Computed values

1. reaction Ru(dmbd)(CO)3* + O* → Ru(CH3C(CH)C(CH2)CH3)(CO)3* + OH* on Ru(0001), dmbd: 2,3-dimethylbutadiene: r²SCAN+rVV10//rev-vdW-DF2 (remark: the same calculation in rev-vdW-DF2 missed its lab check; a ligand is bound by another atom than usual) activation barrier from reactants adsorbed at infinite separation 2.11 eV
2. the reaction PhMe* + O* → cyclo[C(CH2)CHCHCHCHCH]* + OH* on Mo(110): rev-vdW-DF2 (remark: this method missed its lab check) activation barrier from reactants adsorbed at infinite separation 1.17 eV
3. Zn(C2H5)* + IrCl3* → Zn(C2H5)Cl* + IrCl2* on Ir(111): rev-vdW-DF2 (remark: this method missed its lab check) activation barrier from reactants adsorbed at infinite separation 0.69 eV
4. the reaction Al(CH3)3I* + TiI3* → Al(CH3)2I* + Ti(CH3)I3* on Al-terminated Al3Ti(110): r²SCAN+rVV10//rev-vdW-DF2 (remark: the same calculation in rev-vdW-DF2 missed its lab check; may include the slab's own magnetism; only an estimate, as no saddle converged) activation barrier from reactants adsorbed at infinite separation 0.45 eV
5. the reaction CH3N(CH3)CHO* + O* → CH3N(CH3)CO* + OH* on Cu(111): rev-vdW-DF2 (remark: this method missed its lab check) activation barrier from reactants adsorbed at infinite separation 0.75 eV
6. the reaction Al(CH3CH(CH2)CH3)2* + NiCl2* → Al(CH3CH(CH2)CH3)2Cl* + NiCl* on Al/Ni-terminated NiAl(110): rev-vdW-DF2 (remark: this method missed its lab check; the saddle has no imaginary mode on a rigid slab) activation barrier from reactants adsorbed at infinite separation 0.42 eV
7. surface step Rh(CH2CHCH2)3* + H* → Rh(CH2CHCH2)2* + CH3CHCH2* on the (211) face of rhodium: optB88-vdW//rev-vdW-DF2 (remark: the same calculation in rev-vdW-DF2 missed its lab check; the saddle is only one stage's, and another may be higher; DFT didn't follow the whole path) activation barrier from reactants adsorbed at infinite separation 1.13 eV
8. elementary step *ZnF + *H → *Zn + *HF over W(110): RPBE//rev-vdW-DF2 (remark: the saddle is only one stage's, and another may be higher; DFT didn't follow the whole path) activation barrier from reactants adsorbed at infinite separation 1.37 eV
9. the reaction Ti(CH3)2Cp2* + H* → Ti(CH3)2(Cp)* + CpH* on Si-terminated C54-TiSi2(111): rev-vdW-DF2 (remark: this method missed its lab check; only an estimate, as no saddle converged) activation barrier from reactants adsorbed at infinite separation 2.04 eV
10. Pt(CH2CHCH2)2* + H* → Pt(CH2CHCH2)* + CH3CHCH2* on the Si-terminated PtSi(011) surface (b < a < c): optB88-vdW//rev-vdW-DF2 (remark: the same calculation in rev-vdW-DF2 missed its lab check; the saddle is only one stage's, and another may be higher; DFT didn't follow the whole path) activation barrier from reactants adsorbed at infinite separation 1.90 eV
11. elementary step AlH(CH3)2I(ads) + Cu(ads) → AlH(CH3)I(ads) + Cu(CH3)(ads) on θ-CuAl2(001) with Al termination: RPBE//rev-vdW-DF2 (remark: the surface itself rearranges; the saddle is only one stage's, and another may be higher; DFT didn't follow the whole path) activation barrier from reactants adsorbed at infinite separation 0.52 eV
12. the reaction Ta(NH)F* + H* → Ta(NH)* + HF* on N-terminated ε-TaN(10-11): r²SCAN+rVV10//rev-vdW-DF2 (remark: the same calculation in rev-vdW-DF2 missed its lab check; a reactant or product has no intact minimum) activation barrier from reactants adsorbed at infinite separation 3.99 eV